Task: estimate the r2SCAN+U result for AgFeF5 in C2/c.
Answer: mean Ag spin moment together with the spin it induces in its surroundings 1 Bohr magnetons and mean Fe spin moment together with the spin it induces in its surroundings 5 Bohr magnetons

Task: estimate the r²SCAN result for Pd2CuSn in Pmma.
Answer: plasma energy 4.87 eV, √⟨v_F²⟩ 4.74 ×10⁵ m/s, bulk resistivity × electron mean free path 11.1 ×10⁻¹⁶ Ω m², minimum plasma frequency 4.51 eV, maximum plasma energy ħω_p 5.05 eV and best-axis ρλ 10.8 ×10⁻¹⁶ Ω m²

Q: What does r²SCAN give for orthorhombic AgZnPS4 in #33?
A: The V_zz(P) is 0.34 ×10²¹ V/m² and the P quadrupolar asymmetry parameter η_Q is 0.83.

Task: estimate the r²SCAN result for tetragonal La2MgCo in #123.
Answer: shortest La–Co distance 3.07 Å and shortest La–Mg distance 3.57 Å

Task: estimate the r²SCAN result for tetragonal Ti5MnIr4 in #123.
Answer: optical reflectivity R at 450 nm 54 %, optical reflectivity R at 550 nm 56 %, optical reflectivity R at 633 nm 55 % and optical reflectivity R at 650 nm 54 %

Task: estimate the r2SCAN+U shifted to the HSE06 gap result for tetragonal LiGdUF8 in #82.
Answer: long-wavelength limit of the optical refractive index n_∞ 1.54, high-frequency dielectric constant 2.38, 589 nm refractive index 1.55, zero-frequency electronic birefringence Δn(0) 0.033, birefringence Δn at 589 nm 0.035 and Abbe number 71

Q: What does r²SCAN give for tetragonal CaLa2Sn2 in #127?
A: The electron population outside the atomic regions per formula unit is 0.29.

Q: What does r2SCAN+rVV10 give for monoclinic Y6SnTe3S2 in #12 (remark: metallic, and in good metals electrons carry most of the heat)?
A: The Pugh ratio (K/G) is 1.71, the longitudinal wave speed c_L is 4.73 km/s, the v_t is 2.71 km/s, the Debye velocity is 3.01 km/s, the characteristic Debye temperature Θ is 301 K and the κ_min is 0.64 W m-1 K-1.

Task: estimate the r²SCAN result for orthorhombic WMoC2 in #44.
Answer: Fermi-level DOS including spin-orbit effects 0.04 per eV per atom

Task: estimate the r²SCAN result for half-Heusler YNiSb.
Answer: effective mass of electrons 0.68 m0

Task: estimate the r²SCAN result for tetragonal Gd4Si2O7Se3 in #141.
Answer: average Gd Bader charge 2.08 e, average Si Bader charge 3.31 e, average O Bader charge -1.60 e and average Se Bader charge -1.24 e

Q: What does r²SCAN give for ScMnP in P-62m?
A: The μ_Sc is -0.27 Bohr magnetons and the μ_Mn is 3.29 Bohr magnetons.

Task: estimate the r2SCAN+rVV10 result for orthorhombic TaNb2WSe8 in #44.
Answer: Pugh ratio (K/G) 1.68, longitudinal wave speed c_L 3.34 km/s, v_t 1.93 km/s, Debye velocity 2.14 km/s, characteristic Debye temperature Θ 228 K and κ_min 0.51 W m-1 K-1

Task: estimate the r2SCAN+rVV10 shifted to the HSE06 gap result for Cs3Na2NpCl9 in P-3m1.
Answer: calculated optical absorption onset relative to E_g 0.53 eV, E_onset (direct absorption, α = 10/μm) 4.36 eV, direct-transition absorption coefficient α(589 nm) 0.00 per μm and photovoltaic efficiency limit of a 0.5 μm film from direct optical transitions 3.8 %

Task: estimate the r2SCAN+rVV10 result for orthorhombic Cs2Ag2GeS4 in #70.
Answer: energy above the convex hull 0.0 meV atom⁻¹, atomization energy per atom 3.52 eV atom⁻¹ and calculated density 4.42 g cm⁻³

Task: estimate the r2SCAN+rVV10 result for CsMnP2Se7 in C2.
Answer: total magnetic moment per atom 0.36 Bohr magnetons per atom

Q: What does r²SCAN give for cubic CaLaGaAl in #216?
A: The volume is 26.2 Å³ per atom.

Task: estimate the r²SCAN result for orthorhombic BiSc4Se3 in #47.
Answer: E_form -1.52 eV atom⁻¹

Task: estimate the r²SCAN result for triclinic Ag4Zn3Al2 in #2.
Answer: elastic constant C45 5.6 GPa, elastic constant C46 -8.9 GPa and elastic constant C56 1.1 GPa

Task: estimate the r²SCAN result for rhombohedral K3Tl3CoO8 in #166.
Answer: effective mass of holes in the a–b plane 1.9 m0 and m_h* along c 9.9 m0

Q: What does r²SCAN give for monoclinic LaMgCu in #12?
A: The width of the hyperbolic frequency range is 0.00 eV and the mean interband ε″ (800–2500 nm) is 35.

Q: What does r²SCAN give for tetragonal Y2Cu4AuGa3 in #115?
A: The plasma energy is 5.31 eV, the √⟨v_F²⟩ is 5.90 ×10⁵ m/s, the bulk resistivity × electron mean free path is 10.8 ×10⁻¹⁶ Ω m², the minimum plasma frequency is 3.44 eV, the maximum plasma energy ħω_p is 6.04 eV and the best-axis ρλ is 8.45 ×10⁻¹⁶ Ω m².

Task: estimate the r²SCAN result for tetragonal GeSiO4 in #82.
Answer: Pugh ratio (K/G) 1.12, longitudinal wave speed c_L 4.55 km/s, v_t 2.91 km/s, Debye velocity 3.19 km/s, characteristic Debye temperature Θ 383 K and κ_min 0.94 W m-1 K-1

Task: estimate the r2SCAN+SOC result for Ga2SbAs in I-42d.
Answer: valence-band split-off energy 0.52 eV, valence-band spin splitting 0.00 meV, linear-in-k valence-band spin-splitting parameter 0.09 eV Å and conduction-band spin splitting Δ_c 0.00 meV